Computed values

Within r2SCAN+rVV10, MoSn5Cd6Cu12Te18Se5Br (space group No. 1) is found to have an enthalpy of formation of -0.24 eV atom⁻¹.